Within GGA-PBEsol, La2BiTe (space group I4_1/amd) is found to have an electronic density of states near the Fermi level (within about 0.2 eV) of 0.508 states/eV per atom, a G_Hill of 28.88 GPa, a polycrystalline Young's modulus (Hill) of 74.20 GPa, an elastic modulus C11 of 149.3 GPa, an elastic modulus C12 of 11.37 GPa and an elastic modulus C13 of 11.79 GPa.
Within r²SCAN, the (100) surface of MgCo4Ge6 (space group I-42m) (9.1 Å film) is found to have an electronic density of states near the Fermi level (within about 0.2 eV) of 0.420 states/eV per atom, a spin polarization around the Fermi energy of -0.49 % and a largest on-site spin moment of 1.518 μB.
Within GGA-PBEsol, the (110) surface of In2SbTe (space group P4/mmm) (6.1 Å thick layer) is found to have an electronic density of states near the Fermi level (within about 0.2 eV) of 0.359 states/eV per atom.
The (110) surface of YScPd2 (space group P4/mmm) (9.5 Å film) was studied in GGA-PBEsol (remark: doubtful), where its electronic density of states near the Fermi level (within about 0.2 eV) equals 0.668 states/eV per atom.
Within MS-PBEl, VTaCSe2 (space group P3m1) is found to have an electronic density of states near the Fermi level (within about 0.2 eV) of 0.216 states/eV per atom.
Hf3Zr2C2N3 (space group I4mm) was studied in GGA-PBEsol, where its electronic density of states near the Fermi level (within about 0.2 eV) equals 0.246 states/eV per atom, its G_Hill equals 190.9 GPa, its polycrystalline Young's modulus (Hill) equals 461.8 GPa, its elastic modulus C11 equals 507.1 GPa, its elastic modulus C12 equals 179.2 GPa and its elastic modulus C13 equals 109.6 GPa.
A (100) film of NiHfAs2 (roughly 10 angstroms thick, using the ordered phase's crystallographic axes) was studied in HSEsol, where its electronic density of states near the Fermi level (within about 0.2 eV) equals 0.376 states/eV per atom.
Within r²SCAN, the (001) surface of ScSnTe (space group P4/nmm) (8.8 Å thick layer) is found to have an electronic density of states near the Fermi level (within about 0.2 eV) of 0.741 states/eV per atom.